Calculated properties

Within r2SCAN, VCr in Imma is found to have a lattice constant a of 2.893 Å, a lattice constant b of 4.023 Å, a lattice constant c of 8.357 Å, a density of 7.030 g/cm³, a mean distance to the nearest neighbour of 2.467 Å and a shortest distance between two atoms of 2.455 Å.
As substituting for P (site 1 of 3) in In3Ga2P5 in C2 (1 in 15) was studied in r2SCAN, where its lattice constant a equals 12.78 Å, its lattice constant b equals 5.742 Å, its lattice constant c equals 9.044 Å, its mean distance from the doped site to its 4 nearest neighbours equals 2.532 Å and its change in volume per atom equals 0.815 %.
GeHfIr in P6$_{3}$mc, #186 was studied in r2SCAN, where its lattice constant a equals 4.249 Å, its lattice constant c equals 6.588 Å, its density equals 14.29 g/cm³, its mean distance to the nearest neighbour equals 2.597 Å and its shortest distance between two atoms equals 2.531 Å.
Cd$_{7}$S$_{2}$Se$_{6}$Sn in P1, #1 was studied in r2SCAN, where its lattice constant a equals 4.007 Å, its lattice constant b equals 6.943 Å and its lattice constant c equals 13.28 Å.
Within PBEsol, Sn replacing I (Sn$_\text{I}$) (site 3 of 4) in BaI$_{4}$O$_{12}$Pd in P1, #1 (25% Sn-doped) is found to have a lattice constant a of 5.651 Å, a lattice constant b of 7.522 Å, a lattice constant c of 7.480 Å and a mean distance from the doped site to its 3 nearest neighbours of 2.017 Å.
Within r2SCAN, Li replacing Sn (Li$_\text{Sn}$) in RhSn$_{2}$ in I4/mcm, #140 (substitution level 1/16) is found to have a lattice constant a of 6.429 Å, a lattice constant c of 5.673 Å, a mean distance from the doped site to its 15 nearest neighbours of 3.204 Å and a change in volume per atom of -0.821 %.
Rh substituting for Co in CuCoGaO4 in Imma (1 in 4) was studied in r2SCAN (remark: not the ground state; doubtful), where its lattice constant a equals 5.859 Å, its lattice constant b equals 5.895 Å, its lattice constant c equals 8.377 Å, its mean distance from the doped site to its 4 nearest neighbours equals 2.018 Å and its change in volume per atom equals 1.679 %.
ordered NbAs$_{0.5}$P$_{0.5}$ in Pc, #7 was studied in PBEsol, where its lattice constant a equals 4.785 Å, its lattice constant b equals 9.558 Å and its lattice constant c equals 6.198 Å.